When HfPdGa (P63/mmc) is calculated with DFT (r2SCAN), the ΔH_f is -0.70 eV per atom. When the Mössbauer hyperfine parameters of 151Eu in Be2Eu2GeO7 (P-42_1m) is calculated with DFT (r2SCAN), the chemical isomer shift of europium with respect to EuF3 is 1.1 mm/s. When NiCo2Fe6Y3 (R-3m) is calculated with DFT (r2SCAN), the magnetic moment at the Fe site is 2.79 μB, the magnetic moment at the Co site is 1.89 μB and the magnetic moment at the Ni site is 0.71 μB. When UPr2S5 (Pnma) is calculated with DFT (r2SCAN), the single-crystal elastic constant C44 is 44.7 GPa, the single-crystal elastic constant C55 is 38.1 GPa and the single-crystal elastic constant C66 is 42.5 GPa.